First-principles data

Calculations on Ca on Hf's site next to Ta on Hf's site in monoclinic HfO2 (P21/c) (charge 0, spin 1/2, about C1 symmetry, nucleus: Hf with 7 O at 1.97 to 2.38 Å, 2.11 Å from the atom with the most spin) with HSE06 (remark: this charge is never the stable one) yield a Voronoi spin population of the atom of -0.012 electrons, a s contribution to the site's PAW-sphere spin magnetisation of -0.001 electrons and an integrated d spin density inside the atomic PAW sphere of -0.012 electrons. With PBEsol on HSE06 geometries, we obtain for an Al–Ge defect pair (Al_Si–Ge_Si) in 4H-carborundum (P6_3mc) (4H polytype, charge 0, spin 1/2, on the hexagonal site of Si and the hexagonal site of Si, about C1 symmetry, nucleus: Si with 4 C at 1.88 to 1.89 Å, 7.88 Å from the atom with the most spin) (remark: probably depends on the cell's size) a Voronoi spin population of the atom of 0.006 electrons.